Simulation summary

When diffusion of the Al vacancy along the coincidence interface of Al-terminated θ-CuAl2(001) with two sheets of graphene (3:20 coincidence cell, 15° rotation, graphene strained 3.5% and -0.4%) is calculated with rev-vdW-DF2 (remark: the same calculation in r2SCAN missed its lab check; an idealized interface), the segregation energy from the same defect in bulk CuAl2 (negative if bound) is -0.47 eV.

When diffusion of the Cu self-interstitial along the (112)[1-10] symmetric tilt grain boundary in θ-CuAl2 is calculated with RPBE (remark: not checked against measurements), the segregation energy from the same defect in bulk CuAl2 (negative if bound) is -1.07 eV.